First-principles data

DFT-HSE06 predicts that Mg3Mn3Se2Te4 (space group P3m1) has a highest spin moment of any atom of 4.549 μ_B.
LDA+SOC gives hexagonal W3Se2Te4 (space group P-6m2) (remark: doubtful: the gap is so narrow that the bands may be crossed or inverted) a calculated energy band gap of 0.1 eV.
DFT-PBEsol gives beta-tridymite SiO2 (space group P63/mmc) (+1.5% shear strain between [11-20] and [0001]) an average electron effective mass of 0.58 m_e. Experimentally, SiO2 (amorphous) has an electron mass of 0.5 m_e (film, tunnelling effective mass, thermally grown thin oxide, Fowler-Nordheim tunnelling).
v2-sregTM gives Ag2Sc2Te3Se (space group Pc) an average electron effective mass of 1.10 m_e.
DFT (LDA) gives triclinic C16H8F6O6S2 (space group P-1) (remark: doubtful) a hole eff. mass (directional harmonic avg.) of 3.569 m_e.
DFT-r2SCAN gives rhombohedral TiNb3CN3 (space group R3m) ((10-10) in-plane biaxial strain of -4.5%) a calculated energy band gap of 0.0 eV.
DFT (LDA) gives orthorhombic MgSnPSb (space group I212121) (lattice parameters set to MgSnPAs values) an average electron effective mass of 0.14 m_e.
DFT-PBEsol predicts that monoclinic Cu2HgZrS2Te2 (space group C2) (uniaxial ε_[001] = -2.25%, ε⊥ = 0) has a calculated direct gap Eg,dir of 0.378 eV.
DFT-HSE06 predicts that GeGa2S4 (space group C2/m) has a calculated direct gap Eg,dir of 1.333 eV.
DFT-r2SCAN gives orthorhombic FeNi5 (space group Cmmm) a magnetic moment of 1.1 μB/atom.
DFT-r2SCAN gives ZrTi7Au2Ag2 (space group I4mm) an a-axis length of 4.273 Å, a c-axis length of 23.11 Å, a ρ of 8.153 g/cm³, a nearest-neighbor distance averaged over all atoms of 2.837 Å, a minimum distance from Zr to its nearest neighbors of 2.930 Å and a largest Zr–ligand distance in the first coordination shell of 3.023 Å.
DFT (LDA) gives β-O a highest spin moment of any atom of 0.625 μ_B.
DFT-HSE06 gives cubic P4SiSe8 (space group F-43m) (lattice parameters set to V4SiSe8 values) a calculated direct gap Eg,dir of 1.746 eV.
PET-MAD-S 1.6 (machine-learned potential) predicts that BaScTe2F (space group P4/mmm) has a lowest Γ-point phonon frequency excluding acoustic modes (imaginary reported as negative) of 54.98 cm⁻¹.
DFT-PBEsol gives rhombohedral Zn2LaBiO6 (space group R-3) an average electron effective mass of 0.46 m_e.
AM05 predicts that tetragonal Cd5Sn3 (space group P4/mmm) (remark: doubtful: it includes the strain energy of another functional's geometry) has an enthalpy of formation of 0.0 eV per atom.
DFT-r2SCAN gives Pt3Pd2Cu (space group P-3m1) (at 3 GPa) an average DOS within approximately ±0.2 eV of the Fermi level of 1.430 states/eV per atom.
r2SCAN+D3(BJ) gives orthorhombic H5AsCl2 (space group Imm2) (remark: doubtful) a hole eff. mass (directional harmonic avg.) of 2.262 m_e.
DFT (LDA) predicts that monoclinic Ir4Zn3In3 (space group P2/m) (remark: doubtful: it includes the strain energy of another functional's geometry) has an enthalpy of formation of 0.0 eV per atom.
optB88-vdW predicts that hexagonal Mg3Y3RhCuZn (space group P-62c) has an average DOS within approximately ±0.4 eV of the Fermi level of 0.728 states/eV per atom.
DFT-PBEsol gives monoclinic Ca3Ga4Pb2 (space group C2/m) an average Pb-site bond length (3 nearest neighbors) of 2.831 Å.
DFT-r2SCAN predicts that tetragonal Zr5Te4 (space group I4/m) (uniaxial ε_[100] = +3%, ε⊥ = 0) has a calculated energy band gap of 0.0 eV.
DFT-PBEsol predicts that hexagonal ZnS (space group P63mc) ([1-100] axis strained uniaxially by +1.5%) has a hole eff. mass (directional harmonic avg.) of 0.512 m_e, an E(ε) − E(0) of 1.199 meV/atom and a uniaxial tensile stress (negative in compression) of 1.514 GPa. Measurements on unstrained ZnS (phase not stated) find a hole mass of 0.58 m_e (300 K, zincblende and wurtzite not distinguished).
PET-OMat-S (machine-learned potential) predicts that monoclinic RePd6Au2 (space group C2/m) ((010) in-plane biaxial strain of +1%) has a V/N of 16 Å³/atom.